Simulation summary

compound	space group	case	theory	remark	γ_surf [J/m²]	expt.
magnesium scandium platinum silicide MgScPtSi	P6₃mc	(101̄0)-oriented surface, 3.7 Å slab	PW91	doubtful: it includes the strain energy of another functional's geometry	1.49	-
ordered Sc₀.₅In₀.₅N	P4/mmm	(110)-oriented surface, 9.1 Å slab	PET-OMAD-S (machine-learned potential)	-	1.03	-
ordered CdSe₀.₅Te₀.₅	P3m1	(112̄0)-oriented surface, 11.1 Å slab	PBEsol	-	0.24	-
magnesium zirconium oxide MgZr₂O₅	Cmcm	(001)-oriented surface, 10.4 Å slab	SevenNet-0+D3(BJ) (machine-learned potential)	-	1.67	-
Na₂ClF	P4/mmm	(110)-oriented surface, 10.6 Å slab	PBE	-	0.03	-
B31 manganese monophosphide	-	(001)-oriented surface, 5.9 Å slab	LDA	doubtful: it includes the strain energy of another functional's geometry	2.48	-
intermetallic Pt₂CdSn	P6̄m2	(112̄0)-oriented surface, 4.1 Å slab	PBE	-	0.92	-
ferruccite (sodium fluoborate)	-	(001)-oriented surface, 13.8 Å slab	PBE	-	0.13	-
intermetallic Fe₂PtPd	Pmmm	(110)-oriented surface, 6.5 Å slab	PBE	doubtful: it includes the strain energy of another functional's geometry	1.84	-
intermetallic Ca₃Au	Pnma	(010)-oriented surface, 4.9 Å slab	SevenNet-l3i5 (machine-learned potential)	-	0.26	-
wurtzite aluminium arsenide	-	(101̄0)-oriented surface, 7.0 Å slab	SevenNet-l3i5 (machine-learned potential)	-	0.61	-
magnesium cadmium zinc oxide MgCdZn₂O₄	P3m1	(112̄0)-oriented surface, 8.3 Å slab	PBE+D3	doubtful: it includes the strain energy of another functional's geometry	1.32	-
C49 zirconium disilicide	-	(110)-oriented surface, 14.3 Å slab	PBEsol	-	2.04	-
yttrium scandium nitride YScN₂	P4/mmm	(110)-oriented surface, 9.5 Å slab	MACE-MPA-0 (machine-learned potential)	-	1.00	-
Nb2AsP	Imm2	(010) surface, 6.8 Å film	LDA	-	2.80	-
cesium palladium carbide Cs₂PdC₂	P3̄m1	(112̄0)-oriented surface, 5.7 Å slab	PBE	-	0.14	-
ferroelectric LiTaO3	R3c	(11-20) surface, 7.7 Å film	MACE-MPA-0 (machine-learned potential)	-	1.22	-
low quartz (silicon dioxide)	-	(0001)-oriented surface, 9.1 Å slab	PW91	doubtful: it includes the strain energy of another functional's geometry	2.30	SiO2 (quartz, P3121): mean surface energy = 0.78 J/m² (powder)
TaAsP	C2/m	(100) surface, 11.9 Å film	r2SCAN	doubtful: it includes the strain energy of another functional's geometry	1.69	-
Si2CGe	P3m1	(11-20) surface, 6.8 Å film	LDA	doubtful: it includes the strain energy of another functional's geometry	0.55	-
MnWO₄ (manganese(II) tungstate)	P2/c	(001)-oriented surface, 5.0 Å slab	SevenNet-0 (machine-learned potential)	-	0.73	-
trirutile cobalt(II) tantalate	-	(001)-oriented surface, 9.0 Å slab	r2SCAN	-	2.31	-
hcp copper	-	(0001)-oriented surface, 8.2 Å slab	EAM (force field)	-	1.22	Cu (Fm-3m): mean surface energy = 1.67 J/m²
ilmenite TiFeO₃	R3̄	(101̄1)-oriented surface, 8.3 Å slab	PET-OMat-S (machine-learned potential)	-	1.01	-
CuAu-type LiBi	-	(110)-oriented surface, 11.8 Å slab	r2SCAN	-	0.34	-
ordered InP₀.₅Sb₀.₅	P3m1	(112̄0)-oriented surface, 6.6 Å slab	PBEsol	-	0.44	-
Na4H3F	P4/mmm	(110) surface, 11.8 Å film	WC	doubtful: it includes the strain energy of another functional's geometry	0.22	-
SiC (carborundum)	P3m1	(112̄0)-oriented surface, 6.2 Å slab	Tersoff (force field)	-	2.34	SiC (phase not stated): mean surface energy = 2.8 J/m² (ceramic)
ordered CdSe₀.₂₅Te₀.₇₅	Cm	(010)-oriented surface, 9.2 Å slab	PBE	-	0.17	-
ordered Sn₀.₅Si₀.₅O₂	Cmmm	(010)-oriented surface, 6.5 Å slab	PBEsol+D3	doubtful: it includes the strain energy of another functional's geometry	1.34	-
ZnHgSTe	P3m1	(112̄0)-oriented surface, 4.3 Å slab	r2SCAN	-	0.18	-
lithium molybdenum aluminum oxide Li₃Mo₂AlO₆	C2/m	(100)-oriented surface, 4.5 Å slab	LDA	-	2.72	-